DFT results

Formula	Space group	Method	Result
rhombohedral Y2Co3Ni	R-3m	r2SCAN meta-GGA	mean Bader basin volume V_Bader of Y 14.6 Å^3; mean Bader basin volume V_Bader of Co 15.8 Å^3; mean Bader basin volume V_Bader of Ni 16.5 Å^3
tetragonal WNi9In2	P4/mmm	r2SCAN meta-GGA	mean Bader basin volume V_Bader of W 13.3 Å^3; mean Bader basin volume V_Bader of Ni 11.7 Å^3; mean Bader basin volume V_Bader of In 14.1 Å^3
tetragonal ordered CaZn2Ge1.5Si0.5	P-4m2	r2SCAN meta-GGA	mean Bader basin volume V_Bader of Ca 14.3 Å^3; mean Bader basin volume V_Bader of Zn 16.2 Å^3; mean Bader basin volume V_Bader of Ge 24.2 Å^3; mean Bader basin volume V_Bader of Si 21.8 Å^3
tetragonal HfCrAl5	P4/mmm	r2SCAN meta-GGA	mean Bader basin volume V_Bader of Hf 16.4 Å^3; mean Bader basin volume V_Bader of Cr 20.4 Å^3; mean Bader basin volume V_Bader of Al 16.5 Å^3
Sr2Ag4In3Al	P-4m2	r2SCAN meta-GGA	mean Bader basin volume V_Bader of Sr 20.8 Å^3; mean Bader basin volume V_Bader of Ag 26.7 Å^3; mean Bader basin volume V_Bader of In 26.1 Å^3; mean Bader basin volume V_Bader of Al 18.4 Å^3
B1 rubidium chloride	-	r²SCAN+rVV10	mean Bader basin volume V_Bader of Rb 28.9 Å^3; mean Bader basin volume V_Bader of Cl 39.9 Å^3
trigonal Cs3Na2HgF9	P-3m1	r2SCAN meta-GGA	mean Bader basin volume V_Bader of Cs 32.7 Å^3; mean Bader basin volume V_Bader of Na 8.2 Å^3; mean Bader basin volume V_Bader of Hg 14.1 Å^3; mean Bader basin volume V_Bader of F 16.0 Å^3
triclinic Na3Gd(PO4)2	P-1	r2SCAN meta-GGA	mean Bader basin volume V_Bader of Na 8.4 Å^3; mean Bader basin volume V_Bader of Gd 14.1 Å^3; mean Bader basin volume V_Bader of P 2.8 Å^3; mean Bader basin volume V_Bader of O 15.5 Å^3
Hf3AuC2	P63/mmc	r2SCAN meta-GGA	mean Bader basin volume V_Bader of Hf 12.3 Å^3; mean Bader basin volume V_Bader of Au 25.8 Å^3; mean Bader basin volume V_Bader of C 14.0 Å^3
orthorhombic La2(CN2)NCl	Cmmm	r2SCAN meta-GGA	mean Bader basin volume V_Bader of La 20.4 Å^3; mean Bader basin volume V_Bader of C 6.8 Å^3; mean Bader basin volume V_Bader of N 16.7 Å^3; mean Bader basin volume V_Bader of Cl 30.0 Å^3
monoclinic Sc3RhC4	C2/m	r2SCAN meta-GGA	mean Bader basin volume V_Bader of Sc 9.5 Å^3; mean Bader basin volume V_Bader of Rh 16.2 Å^3; mean Bader basin volume V_Bader of C 12.0 Å^3
Ba2CaRuO6	Fm-3m	r2SCAN meta-GGA	mean Bader basin volume V_Bader of Ba 22.8 Å^3; mean Bader basin volume V_Bader of Ca 10.6 Å^3; mean Bader basin volume V_Bader of Ru 9.0 Å^3; mean Bader basin volume V_Bader of O 13.3 Å^3
CsGdTe4	P4/nbm	r²SCAN+rVV10	mean Bader basin volume V_Bader of Cs 40.8 Å^3; mean Bader basin volume V_Bader of Gd 18.6 Å^3; mean Bader basin volume V_Bader of Te 40.1 Å^3
monoclinic CaGaF5	C2/c	r2SCAN meta-GGA	mean Bader basin volume V_Bader of Ca 11.7 Å^3; mean Bader basin volume V_Bader of Ga 6.5 Å^3; mean Bader basin volume V_Bader of F 15.8 Å^3
orthorhombic VCoB2	Pnma	r2SCAN meta-GGA	mean Bader basin volume V_Bader of V 8.5 Å^3; mean Bader basin volume V_Bader of Co 9.9 Å^3; mean Bader basin volume V_Bader of B 7.8 Å^3
rhombohedral LaSc2Au4Zn	R-3m	r2SCAN meta-GGA	mean Bader basin volume V_Bader of La 22.9 Å^3; mean Bader basin volume V_Bader of Sc 11.2 Å^3; mean Bader basin volume V_Bader of Au 27.4 Å^3; mean Bader basin volume V_Bader of Zn 14.1 Å^3
orthorhombic Y3GeC	Cmcm	r2SCAN meta-GGA	mean Bader basin volume V_Bader of Y 17.6 Å^3; mean Bader basin volume V_Bader of Ge 36.4 Å^3; mean Bader basin volume V_Bader of C 21.1 Å^3
trigonal NaTlZrF6	P-31c	r2SCAN meta-GGA	mean Bader basin volume V_Bader of Na 8.3 Å^3; mean Bader basin volume V_Bader of Tl 32.8 Å^3; mean Bader basin volume V_Bader of Zr 9.9 Å^3; mean Bader basin volume V_Bader of F 18.2 Å^3
HfTiCuZn	F-43m	r2SCAN meta-GGA	mean Bader basin volume V_Bader of Hf 15.6 Å^3; mean Bader basin volume V_Bader of Ti 12.2 Å^3; mean Bader basin volume V_Bader of Cu 18.3 Å^3; mean Bader basin volume V_Bader of Zn 18.7 Å^3
pseudobrookite Ga2TiO5	-	r2SCAN meta-GGA	mean Bader basin volume V_Bader of Ga 7.3 Å^3; mean Bader basin volume V_Bader of Ti 7.1 Å^3; mean Bader basin volume V_Bader of O 13.4 Å^3
rhombohedral UHfN2	R-3m	r2SCAN meta-GGA	mean Bader basin volume V_Bader of U 17.9 Å^3; mean Bader basin volume V_Bader of Hf 10.8 Å^3; mean Bader basin volume V_Bader of N 11.8 Å^3
Ti5Mn4Sn	P4/mmm	r2SCAN meta-GGA	mean Bader basin volume V_Bader of Ti 11.9 Å^3; mean Bader basin volume V_Bader of Mn 18.3 Å^3; mean Bader basin volume V_Bader of Sn 24.5 Å^3
Ti2MnPt	Fm-3m	r2SCAN meta-GGA	mean Bader basin volume V_Bader of Ti 10.1 Å^3; mean Bader basin volume V_Bader of Mn 15.5 Å^3; mean Bader basin volume V_Bader of Pt 24.7 Å^3
tetragonal Hf2Pd2Ge	P4/mbm	r2SCAN meta-GGA	mean Bader basin volume V_Bader of Hf 13.9 Å^3; mean Bader basin volume V_Bader of Pd 20.5 Å^3; mean Bader basin volume V_Bader of Ge 21.5 Å^3